Calculated properties

When a neutral O vacancy in MgNiSiO4 [Pnma] (O-rich) is calculated with r²SCAN+U, the formation enthalpy is 5.91 eV.
We ran DFT (r2SCAN) on a neutral Ir vacancy in Ac2Ir [Pnma] (Ir-rich) and found that its formation enthalpy is 2.14 eV.
We ran r²SCAN+rVV10 on neutral V_Cd in Cd4ZnTe5 [I-4, #82] (Cd-rich) and found that its formation enthalpy is 2.79 eV.
We ran DFT (r2SCAN) on a neutral S vacancy in Ag2HgGeS4 [Pc] (S-rich) and found that its formation enthalpy is 1.51 eV.
We ran r²SCAN+rVV10 on neutral V_Se in Pb3CdSe4 [R-3m, #166] (Se-rich) and found that its formation enthalpy is 2.52 eV.
We ran DFT (r2SCAN) on a neutral S vacancy in Ag2ZnSiS4 [Pc] (S-rich) and found that its formation enthalpy is 2.52 eV.
When a neutral O vacancy in CoAl2O4 [Fd-3m] (O-rich) is calculated with DFT (r2SCAN), the formation enthalpy is 6.44 eV.
We ran DFT (r2SCAN) on neutral V_Ni in half-Heusler ThNiSn (Ni-rich) and found that its formation enthalpy is 1.10 eV.
We ran DFT (r2SCAN) on neutral V_O in Ba3FeNb2O9 [P-3m1, #164] (O-rich) and found that its formation enthalpy is 5.72 eV.
When neutral V_S in CuHg2GaS4 [I-4, #82] (S-rich) is calculated with hybrid DFT (HSE06), the formation enthalpy is 2.00 eV.
When neutral V_N in Mg2GaPN4 [Pmn2_1, #31] (N-rich) is calculated with r²SCANh, the formation enthalpy is 3.95 eV.
We ran r²SCAN+rVV10 on neutral V_S in Ca2Sb2S5 [P2_1/c, #14] (S-rich) and found that its formation enthalpy is 1.67 eV.
When neutral V_O in double perovskite Sr2CaIrO6 (O-rich) is calculated with DFT (r2SCAN), the formation enthalpy is 3.34 eV.
When a neutral O vacancy in NbO(AsO4) [P4/n] (O-rich) is calculated with DFT (r2SCAN), the formation enthalpy is 2.51 eV.
When neutral V_Co in MnFeCo2 [P4/mmm, #123] (Co-rich) is calculated with DFT (r2SCAN), the formation enthalpy is 2.59 eV.
When a neutral Zn vacancy in Rh2ZnB [Cmcm] (Zn-rich) is calculated with DFT (r2SCAN), the formation enthalpy is 1.96 eV.
We ran DFT (r2SCAN) on neutral V_O in Sr6YRh(BO3)6 [R-3, #148] (O-rich) and found that its formation enthalpy is 4.53 eV.
When neutral V_N in Zr3AgN [Cmcm, #63] (N-rich) is calculated with DFT (r2SCAN), the formation enthalpy is 4.79 eV.
When neutral V_O in Cs2TiGe3O9 [P6_3/m, #176] (O-rich) is calculated with DFT (r2SCAN), the formation enthalpy is 3.32 eV.
We ran DFT (r2SCAN) on a neutral Ga vacancy in Mg2AgGa3 [Cmcm] (Ga-rich) and found that its formation enthalpy is -0.08 eV.
We ran r²SCAN+U on neutral V_O in SrCoGe2O6 [C2/c, #15] (O-rich) and found that its formation enthalpy is 3.58 eV.
We ran r²SCAN+rVV10 on neutral V_Al in In3AlSb4 [P-43m, #215] (Al-rich) and found that its formation enthalpy is 2.57 eV.
When a neutral Zr vacancy in ZrCl4 [Pca21] (Zr-rich) is calculated with r²SCAN+rVV10, the formation enthalpy is 11.22 eV.
When neutral V_Cu in Cu2In2TeS3 [C2, #5] (Cu-rich) is calculated with DFT (r2SCAN), the formation enthalpy is 0.47 eV.
We ran DFT (r2SCAN) on a neutral Zr vacancy in ScZrAu4 [P4/mmm] (Zr-rich) and found that its formation enthalpy is 2.40 eV.
We ran DFT (r2SCAN) on a neutral Pt vacancy in Ba3Pt2Zn [Pnma] (Pt-rich) and found that its formation enthalpy is 2.07 eV.
We ran r²SCAN+rVV10 on neutral V_Ga in defect chalcopyrite zinc gallium telluride [I-4, #82] (Ga-rich) and found that its formation enthalpy is 2.33 eV.
We ran r²SCAN+U on a neutral O vacancy in Ba8Mn8O23 [Amm2] (O-rich) and found that its formation enthalpy is 2.72 eV.
We ran DFT (r2SCAN) on neutral V_Ag in Ag2HgSiSeS3 [Cm, #8] (Ag-rich) and found that its formation enthalpy is 0.57 eV.
When a neutral Se vacancy in Ga2TeSe2 [I41md] (Se-rich) is calculated with r²SCAN+rVV10, the formation enthalpy is 2.43 eV.
We ran DFT (r2SCAN) on neutral V_N in Zr4CN3 [R-3m, #166] (N-rich) and found that its formation enthalpy is 3.44 eV.
We ran r²SCAN+U on neutral V_O in Mn6Au(P3O10)(P2O7)2 [P2_1/m, #11] (O-rich) and found that its formation enthalpy is 2.13 eV.